Within r2SCAN, Heusler HfCo2Al is found to have a density of states within about 0.4 eV of the Fermi level of 0.360 states/eV per atom, a spin polarisation near the Fermi level of 72.12 % and a largest spin moment on one atom of 0.769 μB.
Within r2SCAN, a (100)-oriented film of Rb2NaMnF6 (≈12-Å-thick layer) is found to have an electron affinity of 4.29 eV.